Calculated properties

silver selenide (010) [Pnma], 4.8 Å slab / HLE16 / computed smallest direct gap 2.787 eV [experimental value: bulk Ag2Se (P212121): band gap = 0.08 eV (293 K)]
cesium hexafluoroaurate [R-3] / WC / computed smallest direct gap 2.472 eV
AgZnPO4 [I-4] / r2SCAN / computed smallest direct gap 2.843 eV
Al3As2Sb (100) [Pmn2_1], 12.4 Å slab / sX-LDA / computed smallest direct gap 1.363 eV
LiYF4 [I41/a], (101) surface, 9.3 Å film / optB88-vdW (remark: doubtful: the cell's symmetry or starting geometry may have kept it from a lower structure) / computed smallest direct gap 6.576 eV [experimental value: bulk LiYF4 (scheelite, I41/a): band gap = 10.3 eV (single crystal)]
Li4SrBi2 (11-20) [R-3m], 7.2 Å slab / HSE12+SOC / computed smallest direct gap 0.666 eV
YScIn2N4 [I-4m2], (100) surface, 9.4 Å film / N12-SX / computed smallest direct gap 2.170 eV
K3BP2 [C2/c] / LDA / computed smallest direct gap 1.777 eV